Simulation summary

| Crystal | Space group | Theory | Density of states within about 0.2 eV of the Fermi level [states/eV per atom] |
|---|---|---|---|
| Ag2 Ca3 | P-3m1 | WC | 0.848 |